crystal; symmetry; method; remark; result
BaCaCu₄O₆; P2₁/m, monoclinic; BEEF-vdW; doubtful: the gap is so narrow that the bands may be inverted; hole eff. mass (directional harmonic avg.) 1.541 m_e
In₃Se; R-3m, rhombohedral; PBEsol+SOC; -; "electronic density of states near the Fermi level (within about 0.2 eV) 0.397 states/eV per atom; mean carrier speed at the Fermi energy 8.871 10⁵ m/s"
Cr₂Au₃Cu; P4/mmm, tetragonal; OFR2; not the ground state; computed energy gap 0.00 eV
Y₂MnRu₂; Immm, orthorhombic; r2SCAN+rVV10; -; average volume per atom 19.9 Å^3/atom